Within r2SCAN, AuCaSr2 (Cmcm) is found to have an elastic stiffness constant C11 of 37.0 GPa, an elastic stiffness constant C12 of 14.3 GPa, an elastic stiffness constant C13 of 19.2 GPa, an elastic stiffness constant C22 of 33.9 GPa, an elastic stiffness constant C23 of 10.0 GPa and an elastic stiffness constant C33 of 26.9 GPa.

Within r2SCAN+rVV10, C7H3KN2O6 (C2/c) is found to have an elastic stiffness constant C44 of 8.0 GPa, an elastic stiffness constant C55 of 5.9 GPa, an elastic stiffness constant C66 of 2.1 GPa, an elastic stiffness constant C15 of -0.5 GPa, an elastic stiffness constant C25 of 2.3 GPa and an elastic stiffness constant C35 of -8.9 GPa.